Simulation summary

| crystal | space group | case | functional | remark | result | expt. |
|---|---|---|---|---|---|---|
| titanium tin oxide (Ti$_3$Sn$_7$O$_{20}$) | Cmmm | Cr substitutional on Sn (Cr$_{\mathrm{Sn}}$), Wyckoff 4l, x/a = 0, y/b = 0.5, z/c = 0.1 | r2SCAN with HSE06 band edges | - | FWHM at 300 K of the luminescence from electron capture by a centre of charge 0 0.61 eV | - |
| Ge1 S7 Sb4 | P2$_1$/m | - | r2SCAN+rVV10 | - | E$_f$ -0.30 eV atom⁻¹ | - |
| monoclinic zirconium oxide | P2$_1$/c | Ge-Y pair (Ge$_{\mathrm{Zr}}$–Y$_{\mathrm{Zr}}$) | hybrid DFT (HSE06) | the host may rearrange around Ge_Zr–Y_Zr(+1) | binding energy (isolated defects minus complex) for Ge$_{\mathrm{Zr}}^{1+}$ + Y$_{\mathrm{Zr}}^{0}$ ⇌ (Ge$_{\mathrm{Zr}}$-Y$_{\mathrm{Zr}}$)$^{1+}$ 0.46 eV | - |
| SrZr4(AsO4)6 | R-3 | N on O's site, site 18f at 0.01 0.18 0.09, in the growth that favours it most | r2SCAN with HSE06 band edges | - | defect formation energy at the valence band maximum (q = +1) 2.56 eV; defect formation energy at the valence band maximum (q = 0) 4.13 eV; defect formation energy at the valence band maximum (q = -1) 6.93 eV | - |
| scheelite-type barium tungstate | - | - | DFT (r2SCAN) | - | E$_f$ -2.88 eV atom⁻¹ | formation enthalpy = -2.947 eV/atom (298 K) |
| perovskite-type YRh$_3$B | - | (110) slab, YRhB-terminated, with 2 Rh beneath | DFT (r2SCAN) | - | work function φ 3.33 eV | - |
| rock salt lead sulphide | - | neutral S vacancy (V$_{\mathrm{S}}$), S-rich limit | r2SCAN+rVV10 | - | change in total magnetization 0.0 μ_B | - |
| clinopyroxene NaMnGe$_2$O$_6$ | - | (110) slab, O-terminated, with MnO beneath, from the bulk band edges | hybrid DFT (HSE06) | - | E$_{vac}$ − E$_{VBM}$ 7.03 eV | - |
| rock salt magnesia | - | neutral O vacancy (V$_{\mathrm{O}}$), O-rich limit | DFT (r2SCAN) | - | ΔE$_f$ without atomic relaxation 7.41 eV; change in total magnetization 0.0 μ_B | - |
| calcium titanium oxide (Ca$_2$TiO$_4$) | Fddd | (111) slab, Ca-terminated, with O beneath | DFT (r2SCAN) | - | change in distance of the outermost Ca atoms from the slab midplane on relaxation -0.17 Å | - |
| Ba1 O9 Si3 Sn1 | P-6c2 | - | DFT (r2SCAN) | - | energy above hull (E$_{hull}$) 0.0 meV atom⁻¹; cohesive energy 6.10 eV atom⁻¹; crystallographic density D$_x$ 4.12 g cm⁻³; formation energy E$_f$ calculated with spin–orbit coupling (SOC) -2.889 eV atom⁻¹ | - |
| γ-Nb$_4$N$_3$ | - | (101) slab, NbN-terminated, with NbN and NbN beneath | DFT (r2SCAN) | - | work function φ 3.34 eV | - |
| CaMn2O4 | Pbcm | (010) surface, ending in half a plane of O over O, from the bulk band edges | r2SCAN+U | - | E$_{vac}$ − E$_{VBM}$ 6.04 eV | - |
| YRh4B4 | P42/nmc | neutral Y vacancy, Y-rich | DFT (r2SCAN) | - | E$_f$ 4.30 eV | - |
| lanthanum fluoride selenide | P6$_3$/mmc | interstitial F (F$_{\mathrm{i}}$) | r2SCAN with HSE06 band edges | - | FWHM at 300 K of the luminescence from electron capture by a centre of charge 0 0.49 eV | - |
| zinc-blende GaAs | F-43m | Ga on As's site next to In on Ga's site | hybrid DFT (HSE06) | - | transition level ε(0/1+) measured from the VBM 0.11 eV; donor ionization energy (0/1+) 1.24 eV; acceptor ionization energy (1-/0) 0.50 eV; transition level ε(1-/0) measured down from the CBM 0.85 eV; transition level ε(2-/1-) measured from the VBM 0.92 eV; transition level ε(2-/1-) measured down from the CBM 0.43 eV | - |